Simulation summary

According to r2SCAN+rVV10, the reaction AsH3(g) → AsH2* + H* (dissociative adsorption; AsH2 goes to the Ga atom and H to the N atom) at two top atoms that face each other across a trough (bare Ga and bare N) on bare GaN(10-10) (lateral cell area of 1.32 nm²) (remark: this method missed its lab check on barriers) has a barrier height referenced to the adsorbed state of 0.24 eV, an E_TS relative to separated reactants of -0.63 eV and a ΔE‡_rev of 1.38 eV.
At the r2SCAN+rVV10//rev-vdW-DF2 level, the reaction Al(EtCp)(CH3)2* → Al(CH3)2* + (EtCp)* on Al-terminated NiAl(100) (remark: the same calculation in rev-vdW-DF2 missed its lab check; no saddle, as the path falls straight to the products) shows a highest energy on the proposed pathway, relative to the vapour-phase reactant of -2.89 eV.
At the binary-encounter-Bethe (BEB) theory on G0W0 levels//ωB97X-D3(BJ) level, gaseous SeMe (name: methylselenium) (remark: not checked against measurements) shows an electron-impact TICS at 10 eV of 0.259 Å², an electron-impact TICS at 12 eV of 0.892 Å², an electron-impact TICS at 15 eV of 1.98 Å², an electron-impact TICS at 20 eV of 3.83 Å², an electron-impact TICS at 30 eV of 6.20 Å² and an electron-impact TICS at 50 eV of 7.74 Å².
According to LAK on r2SCAN geometries, an O atom (bonded to 2 Ga and 1 Zn; 2.70 Å from the defect) at interstitial H (charge -1; as a hydroxyl; nearest metals Ga at 2.4 Å, Zn at 2.6 Å, Zn at 2.7 Å, Zn at 3.1 Å and Ga at 3.2 Å) in non-crystalline Ga-Zn oxide of metal composition Ga:Zn = 2:1 (remark: such values missed their lab check; a learned potential made the glass; metals trap two of the electrons; the sign means little, as η is near 1) has a ¹⁷O C_Q of -5.09 MHz.
At the RPBE on rescaled rev-vdW-DF2 geometries level, Ti in place of one N atom 4.3 Å below the TiN(100) surface (Ti relaxes off the site) (remark: the same calculation in rev-vdW-DF2 missed its lab check on pure metals; run without spin, though it may be magnetic) shows a substitutional formation energy of Ti on the N site relative to bulk Ti and NH3(g) − 3/2 H2 of 8.02 eV.
According to HSE06, a Li interstitial in tetragonal perovskite BaTiO3 (using elemental reference phases for the atomic chemical potentials) (remark: the perfect host is probably unstable at 0 K; a lower state may be missing; not checked against measurements) has a formation energy with the Fermi level at midgap of -1.05 eV, a ground-state defect charge for E_F − E_V = E_g/2 of 1 e and a defect formation energy ΔH_D,q (q = +1, E_F = E_V) of -2.72 eV.
At the ωB97M-V/SMD//B3LYP-D4 level, the fourth transition state in the aqueous cleavage of the Si-O bond of SiF3-OAl(OH)3⁻ (a cluster model of a silicate of Al) by HF with H3O⁺ (3 further explicit waters, etchant at 1 mol/L, its parts already together, associative path; at this point: H transfer) shows a Si-O Wiberg bond order (bond to the leaving group) of 0.47, an IAO partial charge of the central Si of 1.99 e and an IAO partial charge of the leaving oxygen atom of -0.85 e.
According to PW6B95-D3(BJ)//ωB97X-D3(BJ), an intermediate in the gas-phase formation of IrHCl2 and SiHCl3 from IrCl3 and SiH2Cl2 via ligand exchange (triplet, whose only reacting bonds are the old Ir-Cl and the new Ir-H) (remark: not checked against measurements; a run didn't converge; strong spin-orbit coupling is left out) has an enthalpy at 298 K with respect to the infinitely separated reactants of -103.7 kJ/mol.
At the LDA on r2SCAN+rVV10 geometries level, a free-standing (100) film of 6 cation layers cut from polar orthorhombic (Pca21) ZrO2 (polar axis c, 1×2 cell, bare, doped with 2 Nd for Zr and 1 O vacancy per 51 Å² cell, dopants in the second cation layer) (remark: the same calculation in r2SCAN+rVV10 missed its lab check; the doped film is only metastable with the dopants in the middle) shows an E_seg (vs. film center, < 0 favorable) of -0.072 eV per Nd.
At the G0W0@ωB97X-D3(BJ)//ωB97X-D3(BJ) level, gaseous Te(SiMe3)Cl (name: chloro(trimethylsilyl)tellurium) (remark: not checked against measurements) shows an IE of occupied level 2, numbered from the top with degenerate levels merged of 9.6 eV, an IE of occupied level 3, numbered from the top with degenerate levels merged of 11.4 eV, an IE of occupied level 4, numbered from the top with degenerate levels merged of 11.9 eV, an IE of occupied level 5, numbered from the top with degenerate levels merged of 12.6 eV, an IE of occupied level 6, numbered from the top with degenerate levels merged of 14.0 eV and an IE of occupied level 7, numbered from the top with degenerate levels merged of 14.3 eV.
According to HSE06, a defect pair of P on the Si site and Ga on the Si site in quartz (SiO2) (space group P3221) (charge state +1, total spin 1/2, approximate point group C1) (remark: HSE06, which gave the structure, may spread the hole too far) has a N↑ − N↓ summed over all Ga atoms of -0.01 electrons, a N↑ − N↓ summed over all O atoms of 1.02 electrons, a N↑ − N↓ summed over all P atoms of 0.00 electrons and a N↑ − N↓ summed over all Si atoms of -0.01 electrons.
At the harmonic transition-state theory on optB88-vdW//rev-vdW-DF2 level, the reaction IrCp(CO)* → Ir(Cp)* + CO* on Ir(100) (remark: the same calculation in rev-vdW-DF2 missed its lab check on barriers; an earlier saddle may be higher) shows a log10 k_b (s⁻¹ per site, unit coverages) at 300 °C of 3.7.